With PBEsol, we obtain for neutral antisite In on the Ti sublattice (In_Ti) in tetragonal InTi4CuSe8 (I-4m2, #119) (28-atom cell) a density of states within about 0.4 eV of the Fermi level of 0.512 states/eV per atom, a spin polarisation near the Fermi level of 27.84 %, a net spin moment of the cell of 3.873 μB and a largest spin moment on one atom of 0.601 μB.
With vdW-DF-cx, we obtain for fluorite-type In2Pt (remark: doubtful: the k-mesh, or the interpolation on it, may be too coarse) a density of states within about 0.4 eV of the Fermi level of 0.422 states/eV per atom.
Calculations on substitutional Sb on the W site (Sb_W) (site 1 of 2) in monoclinic W4TaN5 (Cm, #8) (1 in 12) with r2SCAN yield a density of states within about 0.4 eV of the Fermi level of 0.218 states/eV per atom.
With HSE06, we obtain for substitutional Ni on the Sn site (Ni_Sn) in A15 SnTa3 (1 in 8) a density of states within about 0.4 eV of the Fermi level of 0.823 states/eV per atom.
With optB86b-vdW, we obtain for orthorhombic Mo2Zr3HfGe4 (Amm2, #38) a density of states within about 0.4 eV of the Fermi level of 0.383 states/eV per atom.
Calculations on D024 Pt3Ti with TM yield a density of states within about 0.4 eV of the Fermi level of 0.530 states/eV per atom.
With r2SCAN, we obtain for trigonal AlCr8Zr3 (P3m1, #156) a density of states within about 0.4 eV of the Fermi level of 0.942 states/eV per atom.
Calculations on neutral antisite Fe on the Co sublattice (Fe_Co) in monoclinic CoFeSb4 (P2/m, #10) (24-atom cell) with PBEsol yield a density of states within about 0.4 eV of the Fermi level of 0.622 states/eV per atom, a spin polarisation near the Fermi level of -15.25 %, a net spin moment of the cell of 2.598 μB and a largest spin moment on one atom of 0.740 μB.
With LDA, we obtain for triclinic ordered Zr0.75Ti0.25N (P-1, #2) a density of states within about 0.4 eV of the Fermi level of 0.380 states/eV per atom.
Calculations on substitutional Au on the Pd site (Au_Pd) in orthorhombic Al3Cu2PdZr2Sc (Amm2, #38) (1 in 4) with SOGGA yield a density of states within about 0.4 eV of the Fermi level of 0.638 states/eV per atom.
With HSE06, we obtain for MgB (R-3m) a density of states within about 0.4 eV of the Fermi level of 0.167 states/eV per atom.
Calculations on a neutral Ag-site vacancy (V_Ag) (site 1 of 2) in rhombohedral Al3Ag4 (R3, #146) (28-atom cell) with PBEsol yield a density of states within about 0.4 eV of the Fermi level of 0.313 states/eV per atom.
With PBEsol, we obtain for substitutional In on the Pd site (In_Pd) (next to 8 Ag and 4 Pd) in monoclinic Ag5Pd4 (C2/m, #12) (1 in 16) a density of states within about 0.4 eV of the Fermi level of 0.407 states/eV per atom.
With r2SCAN, we obtain for delta-TiN a density of states within about 0.4 eV of the Fermi level of 0.410 states/eV per atom.
Calculations on rhombohedral AlCu4CoRu2 (R3m, #160) with r2SCAN+rVV10 yield a density of states within about 0.4 eV of the Fermi level of 0.539 states/eV per atom, a spin polarisation near the Fermi level of -6.33 % and a largest spin moment on one atom of 2.100 μB.
With r2SCAN, we obtain for orthorhombic GaAu2Mn (Pmmm, #47) a density of states within about 0.4 eV of the Fermi level of 0.371 states/eV per atom and a largest spin moment on one atom of 4.241 μB.